Simulation summary

Crystal & Space group & System & Theory & Remark & Result \\
\hline
In3Al2As3Sb2 & Imm2 & - & PET-MAD-S 1.6+D3(BJ) (machine-learned potential) & - & Debye temperature derived from elastic moduli 249.6 K \\
Y$_4$AsSe$_3$ & Cmmm & - & BEEF-vdW & - & average DOS within approximately ±0.4 eV of the Fermi level 0.443 states/eV per atom \\
Sr2Ag & C2/m & - & vdW-DF & - & average DOS within approximately ±0.4 eV of the Fermi level 0.712 states/eV per atom \\
Sr$_5$AgZn$_4$(1 1 0) surface & P4/mmm & 8.1 Å thin film & N12 & - & WF 2.43 eV \\
Ba$_2$Zn$_2$PAsO(0 1 0) surface & Cm & 10.1 Å thin film & DFT (PBEsol) & - & electron affinity χ 2.90 eV \\
MgAgCuIn & F$\bar{4}$3m & - & DFT (PBEsol) & - & average DOS within approximately ±0.4 eV of the Fermi level 0.236 states/eV per atom \\
MgSc$_2$In(1 1 0) surface & Pmmm & 5.2 Å thin film & vdW-DF-cx & doubtful: it includes the strain energy of another functional's geometry & surface formation energy 1.34 J m-2 \\
CaTa$_2$O$_6$ & C2/m & neutral Ta monovacancy, vs. pure elements, 36 atoms/cell & HSE06 hybrid DFT & - & defect formation energy 14.99 eV \\
ordered Cs$_{0.5}$Rb$_{0.5}$CaBi & P4mm & neutral Bi monovacancy (site 1 of 2), vs. pure elements, 24 atoms/cell & r2SCAN meta-GGA & - & defect formation energy 3.85 eV \\
Sr$_3$NiAu(0 1 0) surface & C2/m & 8.2 Å thin film & PET-OMat-S (machine-learned potential) & - & surface formation energy 0.42 J m-2 \\
MnNiN$_2$ & I$\bar{4}$2d & Pt at the Ni position, 1 out of 8 & rMS-RPBEl & doubtful: it includes the strain energy of another functional's geometry & substitution energy E$_{sub}$ 1.32 eV \\
ordered AgBS$_{0.5}$Se$_{1.5}$(1 0 0) surface & C2 & 9.0 Å thin film & DFT (PBEsol) & - & ionization energy 5.65 eV \\
PtPd$_8$ & I4/mmm & - & r2SCAN meta-GGA & - & average DOS within approximately ±0.2 eV of the Fermi level 2.021 states/eV per atom \\
In2Ga3P4As & Imm2 & - & PET-OMAD-S (machine-learned potential) & - & polycrystalline transverse sound velocity 2.735 km/s; Debye temperature derived from elastic moduli 321.0 K \\
ordered InP$_{0.125}$As$_{0.875}$ & Cm & S at the As position (site 4 of 7), 1 out of 21 & r²SCAN+D3(BJ)-ATM & - & calculated E$_{gap}$ (HOMO-LUMO) 0.000 eV \\
La$_2$Pd$_6$BSn & C2/m & neutral Sn self-interstitial, 30 atoms/cell & r²SCAN+D3(BJ)+SOC & - & average DOS within approximately ±0.4 eV of the Fermi level 0.449 states/eV per atom \\
CaOCl & C2/m & isolated sheet, 1-layer-thick film & rVV10 & - & electron affinity χ 4.87 eV \\
RbLaTl2I6 & R3 & - & r2SCAN meta-GGA & - & lattice parameter a 8.792 angstrom; cell parameter along the c axis 22.83 angstrom \\
La$_3$IrAu & Cmcm & - & SevenNet-0 (machine-learned potential) & without LO-TO splitting & highest Γ-point phonon frequency 137 cm^-1 \\
NaAgF$_4$ & Fmmm & K at the Na position, 1 out of 4 & HSE06 hybrid DFT & - & calculated maximum gap around the Fermi energy 4.315 eV; calculated E$_{gap}$ (HOMO-LUMO) 3.308 eV \\
CuGaOS & P21/c & (001) surface, 14.7 Å film & HSEsol & - & calculated band-gap energy 1.84 eV \\
SrAlO$_3$ & Pm$\bar{3}$m & - & PBEsol+D3(BJ) & - & polycrystalline Poisson's ratio ν (Hill average) 0.294; longitudinal wave speed c$_L$ in a polycrystal 7.450 km/s; polycrystalline transverse sound velocity 4.026 km/s; Debye temperature derived from elastic moduli 607.5 K \\
CdAt$_2$ & R$\bar{3}$m & - & PET-MAD-S 1.6+D3(BJ) (machine-learned potential) & - & enthalpy of formation -0.70 eV/atom \\
CoCu$_2$(0 0 1) surface & P2/m & 12.3 Å thin film & DFT (PBEsol) & - & calculated band-gap energy 0.00 eV \\